First-principles data

4H-SiC(0001) with single-bilayer steps and hydrogen passivation everywhere but the reaction site, reaction SiCl3CH3(g) → SiCl2CH3* + Cl* (dissociative adsorption; SiCl2CH3 goes to the C atom and Cl to the Si atom) at an atom of a step's edge and a top atom bonded to it (bare C and bare Si), surface cell area 2.62 nm²
functional: r2SCAN+rVV10
remark: this method missed its lab check on barriers
activation barrier relative to the adsorbed state: 0.38 eV
saddle-point energy relative to the separated reactants: -0.34 eV
reverse activation barrier E_a(rev): 1.62 eV
effective energy barrier (largest climb from any state to any later state on the path): 0.38 eV

otherwise clean germanium (001)-(2×1) surface, reaction SiH2* → Si* + H2(g) (elimination from an adsorbed fragment; the group's H leaves with one of its own H atoms) bridging neighbouring atoms of two dimers in one row (Ge and Ge), surface cell area 2.56 nm²
functional: RPBE//r2SCAN+rVV10
remark: not checked against measurements
ΔE‡: 1.82 eV
reverse barrier from the adsorbed products: 0.91 eV

amorphous SiO2 with 4.1 OH per nm², etch step (*O)SiCl3 + HF(g) → *OH + SiCl3F(g) (HF breaking the last Si-O back bond; once the site has reacted with 2 HCl), at the Si that starts bonded to O at 1.61, Cl at 2.01, Cl at 2.03 and Cl at 2.04 Å, whose 1.61 Å bond breaks, 1.45 nm² cell
functional: rev-vdW-DF2//r2SCAN+rVV10
remark: r2SCAN+rVV10 missed its lab check on barriers; one patch of a glass that a learned potential made; one site of one small amorphous model; the surface is metastable, as it has a lower form
activation barrier relative to the adsorbed reactants: 1.32 eV
relative TS energy (separated reactants = 0): 0.73 eV
reverse barrier from the adsorbed products: 1.08 eV

amorphous WO₃ with 4.1 × 10¹⁴ OH/cm² (model of W native oxide), reaction O-H* + MoO2(acac)2 → O-MoO(OH)(acac)2* (MoO2(acac)2 = bis(acetylacetonato)dioxomolybdenum), 1.46 nm² surface unit cell
functional: optB88-vdW//r2SCAN+rVV10
remark: r2SCAN+rVV10 missed its lab check on barriers; a lower path may exist; one patch of a glass that a learned potential made
activation energy from the adsorbed state: 0.79 eV
E_TS − E(separated reactants): -0.88 eV

native oxide of molybdenum, modeled as amorphous MoO₃ with 4.1 OH per nm², reaction HfCpCl3 → Hf(C5H5)Cl2* + Cl* (HfCpCl3 = trichloro(cyclopentadienyl)hafnium), 1.46 nm² surface unit cell
functional: r2SCAN+rVV10
remark: this method missed its lab check on barriers; from a constrained structure, not a true saddle; one patch of a glass that a learned potential made
activation energy from the adsorbed state: 0.57 eV
E_TS − E(separated reactants): -0.56 eV

a-Si₃N₄ surface bearing 4.3 NH₂ groups and 4.3 NH groups per nm², reaction NMe3 → C3H9N* (in which the surface's N-Si bond parts; NMe3 = trimethylamine), 1.16 nm² surface unit cell
functional: r2SCAN+rVV10
remark: this method missed its lab check on barriers; its edge-sharing tetrahedra may be unusually reactive; one patch of a glass that a learned potential made; the slab has a lower form
activation energy from the adsorbed state: 1.23 eV
E_TS − E(separated reactants): 0.66 eV

otherwise H-covered Si(001)-2×1, reaction SnH4(g) → SnH3* + H* (dissociative adsorption) at the two atoms of one dimer (bare Si and bare Si), 2.36 nm² cell
functional: rev-vdW-DF2//r2SCAN+rVV10
remark: r2SCAN+rVV10 missed its lab check on barriers; a lower path may exist
activation barrier relative to the adsorbed state: 0.02 eV
saddle-point energy relative to the separated reactants: -0.46 eV
reverse activation barrier E_a(rev): 2.02 eV

F-covered amorphous Al₂O₃ (7.2 F atoms/nm²), ligand transfer F* + AlCl(CH3)2 → Cl* + AlF(CH3)2, which hands Cl to a top Al atom (originally bonded to 2 O and 2 F), surface unit cell of 1.11 nm²
functional: ωB97M-V//r2SCAN+rVV10
remark: r2SCAN+rVV10 missed its lab check on barriers; a higher saddle may lie on the way; one patch of a glass that a learned potential made; the surface is metastable, as it has a lower form
activation barrier relative to the adsorbed state: 0.78 eV
transition-state energy vs. reactants at infinite separation: -1.18 eV
reverse barrier from the adsorbed products: 0.06 eV
effective activation energy E_a,eff (largest uphill climb from any state to a later one, desorption included): 1.94 eV

clean Cu(111), reaction C5HF6O2* + H2O → Hhfac + OH* at a full inhibitor layer of hexafluoroacetylacetone (enol) (bound by Hhfac → C5HO2F6* + ½ H2; 2.7 per nm²), 1.48 nm² surface unit cell
functional: optB88-vdW//r2SCAN+rVV10
remark: r2SCAN+rVV10 missed its lab check on layers' densities and losses; includes a rearrangement of the surface
activation energy from the adsorbed state: 1.07 eV

clean W(110), reaction [C2H5O]* + MoCl5 → Cl* + [C2H5O]MoCl4 at a full inhibitor layer of ethanol (bound by EtOH → C2H5O* + ½ H2; 6.7 per nm²), 1.48 nm² surface unit cell
functional: optB88-vdW//r2SCAN+rVV10
remark: not checked against measurements; a lower path may exist; from a constrained structure, not a true saddle; the adsorbed precursor is ionized, so this holds only at about one per cell
activation energy from the adsorbed state: 1.80 eV

H-terminated Al₀.₂₅Ga₀.₇₅N(0001) apart from the reaction site, reaction CH3* + H* → CH4(g) (recombinative desorption) at two neighbouring top atoms (Ga-CH3 and Ga-H), 0.75 ML H coverage, 1.04 nm² surface cell
functional: ωB97M-V//r2SCAN+rVV10
remark: r2SCAN+rVV10 missed its lab check on barriers; one random arrangement of the alloy
ΔE‡: 2.83 eV
reverse barrier from the adsorbed products: 0.75 eV

hydroxylated anatase TiO₂ (001) surface, 4.7 terminal OH nm⁻², etch step *Ti + *OH + HF(g) + NH3(g) → *Ti-F + H2O(g) + NH3(g) (HF turning OH into H2O, with NH3 as the proton's relay), surface unit cell of 1.28 nm²
functional: HSE06-D3(BJ)//r2SCAN+rVV10
remark: not checked against measurements; a barrierless path may exist; a higher saddle may lie on the way; the saddle covers only a later part of the step
activation barrier relative to the initial state: 0.11 eV
transition-state energy vs. reactants at infinite separation: -1.38 eV
effective activation energy E_a,eff (largest uphill climb from any state to a later one, desorption included): 1.12 eV

bare β-Ga2O3(010), ligand transfer O* + PCl3 → O-PCl2* + Cl*, which hands Cl to a top Ga atom (originally bonded to 3 O), 1.37 nm² cell
functional: r2SCAN+rVV10
remark: not checked against measurements; no saddle was found; the barrier from the intact adsorbed state is unknown; the surface is metastable, as it has a lower form
activation barrier relative to the initial state: 0.00 eV

HfSiO₄ with an amorphous structure, reaction Hf-O + H2O → Hf-OH + H-O of one molecule with one Hf-O bond, one representative bond of length 2.24 Å between the attacked Hf (bound to 6 O) and the departing O (bound to 1 Si and 2 Hf, at 104° and 127° to the bond)
functional: r2SCAN+rVV10
remark: barely checked against measurements; a learned potential made the glass; other bonds change too; probably about 0.2 eV too low, to judge by coupled cluster on molecules; the search is unsure in glasses with a metal; includes the molecule's move from another atom, where it may react more easily; the attacked bond doesn't fully break
ΔE‡ relative to the molecule's lowest minimum beside the bond: 1.14 eV

otherwise H-passivated Ge(001)-2×1 surface, reaction Ge2H6(g) → GeH3* + GeH3* (dissociative adsorption; GeH3 goes to the Sn atom and GeH3 to the Ge atom) at the two atoms of one dimer (bare Ge and bare Sn), surface cell area 2.56 nm²
functional: HSE06-D3(BJ)//r2SCAN+rVV10
remark: r2SCAN+rVV10 missed its lab check on barriers; a lower path may exist
activation barrier relative to the adsorbed state: 1.23 eV
saddle-point energy relative to the separated reactants: 0.49 eV
effective energy barrier (largest climb from any state to any later state on the path): 1.23 eV

Si₄₀O₄₀N₁₈C₁₀H₁₄ model of amorphous SiOCN with 11 at.% hydrogen, reaction Si-C + H2 → Si-H + H-C of one molecule with one Si-C bond, at the bond with the lowest TS energy found
functional: PBE0-D3(BJ) on r2SCAN+rVV10 geometries
remark: barely checked against measurements; the glass is a bond-switching model; probably about 0.2 eV too low, to judge by coupled cluster on molecules
ΔE‡ relative to the molecule's lowest minimum beside the bond: 1.78 eV